DFT results

At the ωB97X-D3(BJ) level, the reactant complex of the gas-phase abstraction Cu(iPr-amd) + NH2 → Cu(CH3CH(CH2)NC(CH3)NCH(CH3)CH3) + NH3 (doublet; iPr-amd: N,N'-diisopropylacetamidinate) shows a carbon–hydrogen distance for the bond that the reaction cleaves of 1.10 angstrom, a C-H Mayer bond order (bond broken by the reaction) of 0.96, a separation of the nitrogen and hydrogen atoms between which the reaction forms a bond of 3.78 angstrom and a Mayer bond order for the nitrogen–hydrogen bond established in the course of the reaction of 0.00. According to ωB97X-D3(BJ), the transition state of the gas-phase oxidative addition MoHCp(CO)2 + CH4 → MoH2(CH3)Cp(CO)2 (singlet path) has a length of the breaking C–H bond of 1.58 angstrom, an order of the breaking carbon-hydrogen bond from Mayer analysis of 0.28, a length of the forming Mo–C bond of 2.32 angstrom, a forming-bond Mo-C Mayer BO of 0.76, a length of the forming Mo–H bond of 1.68 angstrom and a forming-bond Mo-H Mayer BO of 0.57. At the ωB97X-D3(BJ) level, the pre-abstraction complex for W(CH₃)₆ + O → W(CH₂)(CH₃)₅ + OH (gas phase) (triplet) shows a carbon–hydrogen distance for the bond that the reaction cleaves of 1.11 angstrom, a C-H Mayer bond order (bond broken by the reaction) of 0.93, a separation of the oxygen and hydrogen atoms between which the reaction forms a bond of 2.68 angstrom and a Mayer bond order for the oxygen–hydrogen bond established in the course of the reaction of 0.00. At the ωB97X-D3(BJ) level, the reactant complex of the gas-phase abstraction Ni(tmeda)Cl2 + O → Ni(CH3N(CH2)CH2CH2N(CH3)CH3)Cl2 + OH (triplet; tmeda: tetramethylethylenediamine) (remark: spin-contaminated) shows a carbon–hydrogen distance for the bond that the reaction cleaves of 1.10 angstrom, a C-H Mayer bond order (bond broken by the reaction) of 0.94, a separation of the oxygen and hydrogen atoms between which the reaction forms a bond of 2.64 angstrom and a Mayer bond order for the oxygen–hydrogen bond established in the course of the reaction of 0.00. According to ωB97X-D3(BJ), the reactant complex of the gas-phase abstraction Nb(N(CH3)2)5 + OH → Nb(CH3NCH2)(N(CH3)2)4 + H2O (doublet) has a carbon–hydrogen distance for the bond that the reaction cleaves of 1.10 angstrom, a C-H Mayer bond order (bond broken by the reaction) of 0.94, a separation of the oxygen and hydrogen atoms between which the reaction forms a bond of 2.24 angstrom and a Mayer bond order for the oxygen–hydrogen bond established in the course of the reaction of 0.00. At the ωB97X-D3(BJ) level, the gas-phase SiH(CH₃)₃ + CF₃ → SiH(CH₂)(CH₃)₂ + CHF₃ abstraction transition state (doublet path) shows a length of the breaking C–H bond of 1.31 angstrom, an order of the breaking carbon-hydrogen bond from Mayer analysis of 0.59, a length of the forming C–H bond of 1.39 angstrom and a forming-bond C-H Mayer BO of 0.45. At the ωB97X-D3(BJ) level, the transition state of the gas-phase abstraction Co(acac)2 + O → Co(CH3C(O)CHC(CH2)O)(acac) + OH (quartet path; acac: acetylacetonate) shows a length of the breaking C–H bond of 1.32 angstrom, an order of the breaking carbon-hydrogen bond from Mayer analysis of 0.55, a length of the forming O–H bond of 1.25 angstrom and a forming-bond O-H Mayer BO of 0.43. At the ωB97X-D3(BJ) level, an intermediate of the gas-phase oxidative addition Rh(hfac)(CO) + CH4 → RhH(hfac)(CH3)(CO) (singlet, with both the old and the new bonds; hfac: hexafluoroacetylacetonate) shows a carbon–hydrogen distance for the bond that the reaction cleaves of 1.14 angstrom, a C-H Mayer bond order (bond broken by the reaction) of 0.81, a separation of the rhodium and carbon atoms between which the reaction forms a bond of 2.38 angstrom, a Mayer bond order for the rhodium–carbon bond established in the course of the reaction of 0.31, a separation of the rhodium and hydrogen atoms between which the reaction forms a bond of 1.87 angstrom and a Mayer bond order for the rhodium–hydrogen bond established in the course of the reaction of 0.22. According to ωB97X-D3(BJ), the gas-phase abstraction Ru(cymene)(tmm) + F → Ru(cyclo[C(C(CH3)2)CHCHC(CH3)CHCH])(tmm) + HF (cymene: p-cymene, tmm: trimethylenemethane) has a C–H bond distance (reacting bond, first reactant) of 1.10 angstrom, a Mayer bond order of the reacting C-H bond in the first reactant of 0.92, an atomic charge of Ru in the first reactant from Hirshfeld population analysis of 0.34 e and a Hirshfeld atomic charge of the carbon at the reaction centre in the first reactant of -0.03 e. At the ωB97X-D3(BJ) level, the reactant complex of the gas-phase abstraction Ir(EtCp)(CO)2 + H → Ir(cyclo[C(CH2CH2)CHCHCHCH])(CO)2 + H2 (doublet) shows a carbon–hydrogen distance for the bond that the reaction cleaves of 1.10 angstrom, a C-H Mayer bond order (bond broken by the reaction) of 0.97, a H–H distance (bond formed in the reaction) of 3.57 angstrom and a Mayer bond index for the H-H bond formed by the reaction of 0.00. At the ωB97X-D3(BJ) level, the reactant complex of the gas-phase abstraction Ni(tmeda)Cl2 + O → Ni(CH3N(CH3)CH2CHN(CH3)CH3)Cl2 + OH (triplet; tmeda: tetramethylethylenediamine) shows a carbon–hydrogen distance for the bond that the reaction cleaves of 1.10 angstrom, a C-H Mayer bond order (bond broken by the reaction) of 0.92, a separation of the oxygen and hydrogen atoms between which the reaction forms a bond of 3.40 angstrom and a Mayer bond order for the oxygen–hydrogen bond established in the course of the reaction of 0.00. At the ωB97X-D3(BJ) level, Ir(hfac)(CO)₂ + CH₄ → IrH(hfac)(CH₃)(CO)₂ (gas phase, oxidative addition) (hfac: hexafluoroacetylacetonate) shows a carbon–hydrogen distance across the broken bond in the product of 2.55 angstrom, a residual C···H Mayer bond order in the product after cleavage of that bond of 0.04, an interatomic distance R(Ir-C) of the newly created bond in the product of 2.09 angstrom, an Ir-C Mayer BO (bond formed, product) of 0.90, an interatomic distance R(Ir-H) of the newly created bond in the product of 1.57 angstrom and an Ir-H Mayer BO (bond formed, product) of 0.89. At the ωB97X-V level, the reactant complex of the gas-phase abstraction Ru(C6H6)(chd) + O → Ru(cyclo[CH2CHCHCHCHCH])(C6H6) + OH (triplet; chd: 1,3-cyclohexadiene) shows a carbon–hydrogen distance for the bond that the reaction cleaves of 1.10 angstrom, a C-H Mayer bond order (bond broken by the reaction) of 0.94, a separation of the oxygen and hydrogen atoms between which the reaction forms a bond of 4.17 angstrom and a Mayer bond order for the oxygen–hydrogen bond established in the course of the reaction of 0.00. According to ωB97X-D3(BJ), the transition structure for IrH(CH₃)Cl(CO)₂ formation from IrCl(CO)₂ and CH₄ by gas-phase oxidative addition (singlet path) has a length of the breaking C–H bond of 1.65 angstrom, an order of the breaking carbon-hydrogen bond from Mayer analysis of 0.29, a length of the forming Ir–C bond of 2.14 angstrom, a forming-bond Ir-C Mayer BO of 0.67, a length of the forming Ir–H bond of 1.58 angstrom and a forming-bond Ir-H Mayer BO of 0.73. According to ωB97X-D3(BJ), the product complex of the gas-phase abstraction Cu(dmap)2 + OH → Cu(CH3N(CH3)CH2C(CH3)O)(dmap) + H2O (singlet; dmap: 1-dimethylamino-2-propoxide) has a carbon–hydrogen distance for the bond that the reaction cleaves of 3.73 angstrom, a C-H Mayer bond order (bond broken by the reaction) of 0.00, a separation of the oxygen and hydrogen atoms between which the reaction forms a bond of 1.02 angstrom and a Mayer bond order for the oxygen–hydrogen bond established in the course of the reaction of 0.90. At the ωB97X-D3(BJ) level, the gas-phase abstraction channel Cu(iPr-amd) + Cl → Cu(CH₃CH(CH₃)NC(CH₂)NCH(CH₃)CH₃) + HCl (iPr-amd: N,N'-diisopropylacetamidinate) shows a C–H bond distance (reacting bond, first reactant) of 1.10 angstrom, a Mayer bond order of the reacting C-H bond in the first reactant of 0.94, an atomic charge of Cu in the first reactant from Hirshfeld population analysis of 0.36 e and a Hirshfeld atomic charge of the carbon at the reaction centre in the first reactant of -0.11 e. According to ωB97X-D3(BJ), the reactant complex of the gas-phase abstraction Rh(Me-amd)(CO)2 + CH3 → Rh(CH3NC(CH3)NCH2)(CO)2 + CH4 (doublet; Me-amd: N,N'-dimethylacetamidinate) has a carbon–hydrogen distance for the bond that the reaction cleaves of 1.16 angstrom, a C-H Mayer bond order (bond broken by the reaction) of 0.76, a separation of the carbon and hydrogen atoms between which the reaction forms a bond of 2.62 angstrom and a Mayer bond order for the carbon–hydrogen bond established in the course of the reaction of 0.00. At the ωB97X-D3(BJ) level, the reactant complex of the gas-phase abstraction Co(tmeda)Cl2 + NH2 → Co(CH3N(CH3)CH2CHN(CH3)CH3)Cl2 + NH3 (triplet; tmeda: tetramethylethylenediamine) (remark: spin-contaminated) shows a carbon–hydrogen distance for the bond that the reaction cleaves of 1.10 angstrom, a C-H Mayer bond order (bond broken by the reaction) of 0.91, a separation of the nitrogen and hydrogen atoms between which the reaction forms a bond of 2.76 angstrom and a Mayer bond order for the nitrogen–hydrogen bond established in the course of the reaction of 0.00. According to ωB97X-D3(BJ), the transition state of the gas-phase abstraction In(CH3)3 + F → In(CH2)(CH3)2 + HF (doublet path) has a length of the breaking C–H bond of 1.47 angstrom, an order of the breaking carbon-hydrogen bond from Mayer analysis of 0.44, a length of the forming F–H bond of 1.12 angstrom and a forming-bond F-H Mayer BO of 0.53. According to ωB97X-D3(BJ), the gas-phase abstraction Rh(EtCp)(cod) + CH3 → Rh(cyclo[CH2CH2CHCHCH2CHCHCH])(EtCp) + CH4 (cod: 1,5-cyclooctadiene) has a length of the newly formed C–H bond in the second product of 1.10 angstrom, a Mayer bond order of the new C-H bond in the second product of 1.00 and a C Hirshfeld charge (product 2) of -0.17 e. According to ωB97X-D3(BJ), the transition state of the gas-phase abstraction Rh(Me-amd)(CO)2 + CH3 → Rh(CH3NC(CH2)NCH3)(CO)2 + CH4 (doublet path; Me-amd: N,N'-dimethylacetamidinate) has a length of the breaking C–H bond of 1.30 angstrom, an order of the breaking carbon-hydrogen bond from Mayer analysis of 0.54, a length of the forming C–H bond of 1.39 angstrom and a forming-bond C-H Mayer BO of 0.50. According to ωB97X-D3(BJ), the product complex of the gas-phase abstraction Ru(C6H6)(chd) + F → Ru(cyclo[CH2CHCHCHCHCH])(C6H6) + HF (doublet; chd: 1,3-cyclohexadiene) has a carbon–hydrogen distance for the bond that the reaction cleaves of 2.26 angstrom, a C-H Mayer bond order (bond broken by the reaction) of 0.05, a separation of the fluorine and hydrogen atoms between which the reaction forms a bond of 0.94 angstrom and a Mayer bond order for the fluorine–hydrogen bond established in the course of the reaction of 0.90.